Computed values

compound	space group	case	functional	remark	result
GeSb2Se4	R-3m	at 1.5 GPa	r2SCAN+rVV10	-	volume change -3.395 %
LuBiO4	P2/c	-	PET-OMat-S+D3(BJ) (machine-learned potential)	-	volume 13 A^3/atom
TaNbP2	Pmm2	-0.75% biaxial strain in the (010) plane	HSE	-	calculated band gap 0.0 eV
Mg2NiPd	Fm-3m	-	revTPSS	-	E_form -0.3 eV/atom
NaMgRhH6	F-43m	-	PBEsol+DMFT	-	maximum dynamically screened moment of a d shell in the paramagnetic state 0.025 Bohr magnetons; instantaneous d-shell moment (maximum over sites) 1.048 Bohr magnetons
GaAlN2	R3m	-1% biaxial strain in the (0001) plane	r²SCAN	-	ε⊥ (normal to the (0001) plane) 0.385 %
AcCuSeO6	P312	on the lattice of AcCuTeO6	HSE	doubtful: two programs disagree under PBEsol	calculated band gap 2.3 eV
L10 VPt	-	+4.5% biaxial strain in the (100) plane, other dimensions held	HSE12s	-	density of states within about 0.2 eV of the Fermi energy 0.508 states/eV per atom; mean Fermi speed 6.241 10⁵ m/s; strain energy 107.7 meV per atom; ⟨σ∥⟩ (tension positive) 24.79 GPa